compound; symmetry; system; method; remark; result
underdense amorphous InGaZnO4 of density 4.75 g/cm³; -; "Zn atom (neighbours O at 1.81, 1.91 and 2.06 Å; nearest metal In at 2.82 Å; 4.38 Å from the defect) at an O vacancy holding one H (charge 0; as H on metal; the missing O was bonded to 2 In, 1 Ga and 1 Zn; nearest metals Zn at 2.0 Å, Ga at 2.2 Å, In at 2.6 Å, In at 2.9 Å and Ga at 3.2 Å)"; HSE06 on r²SCAN geometries; "a learned potential made the glass; this form is never the stable one in HSE06"; "s-channel spin population in the atom's projector augmented-wave sphere 0.003 electrons; n_p↑ − n_p↓ within the atomic PAW sphere 0.002 electrons; d-projected spin population within the atomic PAW sphere 0.000 electrons"
Al (aluminum); Fm-3m, cubic; Sn substituting for Al at the (111) coherent twin boundary, relative to its site in the bulk; r²SCAN (VASP); not checked against measurements; "E_seg (hexagonal stacking, 0.0 Å from the fault midplane) -0.082 eV; relative energy of the site with local cubic stacking at a distance of 2.3 Å from the middle of the fault -0.003 eV; relative energy of the site with local cubic stacking at a distance of 4.6 Å from the middle of the fault -0.009 eV; relative energy of the site with local cubic stacking at a distance of 6.9 Å from the middle of the fault -0.009 eV"
(2×1)-reconstructed Si(100) surface with each dimer atom capped by one F; -; Cl atom (bonded to Si of the surface) of reacted BCl3 (split into BCl2F (with F from the slab, with no bond to the surface) and Cl (on Si)), coverage 0.85 per nm²; r²SCAN+rVV10; other products may be lower; "adsorbate–substrate bond distance d(Cl–Si) 2.06 Å; Δz above the uppermost heavy atom of the adsorbate-free surface 0.4 Å"
MnP-type palladium monosilicide; Pnma, orthorhombic; r2SCAN structure, axes b < a < c; hybrid DFT (HSE06); -; areal ballistic conductance for transport normal to the (111) plane 0.556 ×10¹⁵ S/m²
low-density amorphous SiO2; -; one HF molecule, at one cell's lowest site, centred 2.54 Å from the nearest atom of the undisturbed glass, closest contact H to O 1.64 Å; r²SCAN+rVV10; "not checked against measurements; the glass is a bond-switching model"; "incorporation energy relative to the isolated gas species (negative if bound) -0.54 eV; zero-point energy correction to the solution energy 0.08 eV"
surface decomposition of CH2OH* to HCHO* + H* on the Al termination of Al3Ti(110); -; -; RPBE//rev-vdW-DF2; not checked against measurements; ΔE_r (each adsorbed species calculated separately) 0.00 eV
CH2CH(ads) on Ru(10-15); -; -; r²SCAN+rVV10//rev-vdW-DF2; the same calculation in rev-vdW-DF2 missed its lab check; formation energy relative to CH4(g) and H2(g) 1.18 eV
gas-phase dissociative electron attachment e⁻ + GeMe3 → GeMe2⁻ + CH3; -; -; r²SCAN-D4//ωB97X-D3(BJ); not checked against measurements; 0 K thermochemical threshold energy 1.37 eV
gaseous SnH2F2⁺; -; doublet, cation of: difluorodihydridotin; ωB97X-D3(BJ); -; "zero-point energy 0.354 eV; lowest harmonic vibrational wavenumber 170 cm-1; maximum harmonic vibrational wavenumber 2067 cm-1"
wurtzite MgS, 180° domain wall, (10-10) wall plane; -; the zigzag inversion boundary IDB*; HSE06 on r²SCAN+rVV10 geometries; "not checked against measurements; small changes of the gap are unreliable"; "calculated bandgap energy (of a single domain, on the supercell's k-mesh) 4.52 eV; calculated bandgap energy (with the walls, on the supercell's k-mesh) 4.48 eV; valence band edge relative to the single-domain value 0.06 eV; conduction band edge relative to a single domain's 0.01 eV"
GeCl4 + SiH2I2 → GeCl3I + SiH2ClI (gas-phase ligand exchange); -; -; transition-state theory with Eckart tunneling on CCSD(T)//ωB97X-D3(BJ); "not checked against measurements; its basis overbinds saddles with such heavy atoms, so the barrier is probably too low"; "log₁₀[k_∞(100 °C)/(cm³ molec⁻¹ s⁻¹)] -36.6; log₁₀[k_∞(200 °C)/(cm³ molec⁻¹ s⁻¹)] -32.0; log₁₀[k_∞(300 °C)/(cm³ molec⁻¹ s⁻¹)] -29.0; log₁₀[k_∞(400 °C)/(cm³ molec⁻¹ s⁻¹)] -26.9"
gas-phase dissociative ionization e⁻ + CdMe2 → CdMe + CH3⁺ + 2 e⁻; -; -; CCSD(T)//ωB97X-D3(BJ); not checked against measurements; 0 K thermochemical threshold energy 12.48 eV
the reaction Ta(N(CH3)2)(NH)* → Ta(N(CH3)2)N* + H* on N-terminated ε-TaN(10-11); -; -; harmonic transition-state theory on optB88-vdW//rev-vdW-DF2; the same calculation in rev-vdW-DF2 missed its lab check on barriers; "base-10 logarithm of the forward reaction rate constant in s⁻¹ at 200 °C 6.6; base-10 logarithm of the forward reaction rate constant in s⁻¹ at 300 °C 7.9; base-10 logarithm of the forward reaction rate constant in s⁻¹ at 400 °C 8.9; log10 of the reverse rate constant in s⁻¹ at 300 °C, per site at unit coverages -0.1"
F-terminated amorphous Al2O3 (7.2 F nm⁻²); -; "surface Al atom (bonded to 2 F and 2 O; 1.0 Å below the surface's top heavy atom)"; r²SCAN+rVV10; "one small patch, and a learned potential made the glass; the surface is metastable, as it has a lower form"; "min. Al-F bond distance 1.65 Å; d_max(Al–F) 1.72 Å; min. Al-O bond distance 1.79 Å; d_max(Al–O) 1.82 Å"
SiH2I adsorbed on Ni/Si-terminated NiSi(111) precovered with 1.9 (Cp) per nm²; -; 1.54 nm² cell; rev-vdW-DF2; -; "q_Bader(ads) -0.25 e; ΔWF on adsorption 0.33 eV; wavenumber of the stiffest harmonic adsorbate mode 2129 cm-1"
Ge-doped antipolar orthorhombic Pbca Hf0.5Zr0.5O2 with 6.25% of the cation sites occupied by Ge; -; clamped to the polar phase's (111) plane at 0% biaxial strain, in its own lowest orientation, one quasi-random Hf15Zr15Ge2O64 cell; DFT (LDA); not checked against measurements; "pseudocubic lattice parameter, shortest axis 4.963 Å; intermediate pseudocubic lattice constant 5.012 Å; longest pseudocubic lattice parameter 5.188 Å"